the reaction CH3C(O)O* + O* → CH2C(O)O* + OH* on Mo(321) was studied in harmonic transition-state theory on rev-vdW-DF2 (remark: this method missed its lab check on barriers), where its log10(kf/s⁻¹) at 200 °C, per site at unit coverages equals -0.2, its log10(kf/s⁻¹) at 300 °C, per site at unit coverages equals 1.8, its log10(kf/s⁻¹) at 400 °C, per site at unit coverages equals 3.2 and its log10(k_rev/s⁻¹) at 300 °C, per site at unit coverages equals 6.6. Within harmonic transition-state theory on RPBE//rev-vdW-DF2, the reaction Ru(hfac)2(CO)2* + O* → Ru(hfac)(CO)2* + CF3C(O)2CHC(CF3)O* on Ru(0001) (hfac: hexafluoroacetylacetonate) (remark: only an estimate, as no saddle converged) is found to have a log10(kf/s⁻¹) at 200 °C, per site at unit coverages of 5.7, a log10(kf/s⁻¹) at 300 °C, per site at unit coverages of 7.5, a log10(kf/s⁻¹) at 400 °C, per site at unit coverages of 8.8 and a log10(k_rev/s⁻¹) at 300 °C, per site at unit coverages of 2.5.